{"compound": "h-boron nitride", "space_group": "P6_3/mmc, no. 194", "system": "Be–Al complex (Be_B–Al_B), at the measured lattice, charge 0, spin 1/2, about C1 symmetry, nucleus: N with 2 B at 1.42 Å and 1 Al at 1.77 Å, 2.7 Å from the atom with the most spin", "method": "hybrid DFT (HSE06)", "smallest-magnitude principal value of the ¹⁴N hyperfine tensor [MHz]": 3.74, "intermediate-magnitude principal value of the ¹⁴N hyperfine tensor [MHz]": 3.84, "largest-magnitude principal component of the nitrogen-14 hyperfine interaction [MHz]": 13.3, "core spin-polarisation contribution to the ¹⁴N Fermi contact term [MHz]": -2.95}
{"compound": "AlN (aluminium nitride)", "system": "N–Zr complex (N_i–Zr_Al), charge +1, spin 1/2, about C1 symmetry, nucleus: N with 1 N at 1.34 Å, 1 Al at 1.79 Å and 1 Zr at 2.06 Å, part of the defect and with the most spin", "method": "hybrid DFT (HSE06)", "smallest-magnitude principal value of the ¹⁴N hyperfine tensor [MHz]": -7.12, "intermediate-magnitude principal value of the ¹⁴N hyperfine tensor [MHz]": -9.06, "largest-magnitude principal component of the nitrogen-14 hyperfine interaction [MHz]": 82.3, "core spin-polarisation contribution to the ¹⁴N Fermi contact term [MHz]": -30.1}